{"compound": "single Mn adatom on the Ir(111) surface", "method": "r2SCAN+rVV10", "distance to the nearest Ir atom (at the easiest hop's saddle) [Å]": 2.46, "height above the clean surface's outermost atom (at the easiest hop's saddle) [Å]": 2.02, "Bader charge (at the easiest hop's saddle) [e]": 0.82, "magnitude of its Hirshfeld spin moment (at the easiest hop's saddle) [μB]": 4.52}